Computed values

the gas-phase dissociative electron attachment e⁻ + CHI3 → CHI2⁻ + I / B2GP-PLYP-D3(BJ)//ωB97X-D3(BJ) (remark: not checked against measurements) / thermodynamic threshold energy at 0 K 0.10 eV
gas-phase dissociative ionization e⁻ + ZnEt(NCO) → Zn(NCO)⁺ + C2H5 + 2 e⁻ / PBE0-D3(BJ)//ωB97X-D3(BJ) (remark: not checked against measurements) / thermodynamic threshold energy at 0 K 11.87 eV
gas-phase electron-impact dissociative ionization GeHBr$_2$ + e⁻ → Br⁺ + GeHBr + 2e⁻ / PBE0-D3(BJ)//ωB97X-D3(BJ) (remark: not checked against measurements) / thermodynamic threshold energy at 0 K 13.91 eV
gas-phase dissociative electron attachment e⁻ + iPrNH2 → CH3CH(CH2)NH2 + H⁻, parent molecule: isopropylamine / CCSD(T)//ωB97X-D3(BJ) (remark: not checked against measurements) / thermodynamic threshold energy at 0 K 3.61 eV
gas-phase dissociative electron attachment e⁻ + GeMe(OMe)2 → Ge(OMe)2⁻ + CH3 / B2GP-PLYP-D3(BJ)//ωB97X-D3(BJ) (remark: not checked against measurements) / thermodynamic threshold energy at 0 K 0.75 eV
polar dissociation of an isolated TaCl$_4$(NSi$_2$H$_6$) molecule to TaCl$_3$(NSi$_2$H$_6$)⁺ and Cl⁻ by electron impact / r²SCAN-D4//ωB97X-D3(BJ) (remark: not checked against measurements) / thermodynamic threshold energy at 0 K 6.73 eV
gas-phase electron-impact dissociative ionization SiHFCl$_2$ + e⁻ → F⁺ + SiHCl$_2$ + 2e⁻ / ωB97M-V//ωB97X-D3(BJ) (remark: not checked against measurements) / thermodynamic threshold energy at 0 K 24.09 eV
gas-phase dissociative electron attachment e⁻ + WO(OMe)2 → WO(OMe)⁻ + OCH3 / r²SCAN-D4//ωB97X-D3(BJ) (remark: not checked against measurements; a ground state's spin is unsure) / thermodynamic threshold energy at 0 K 3.61 eV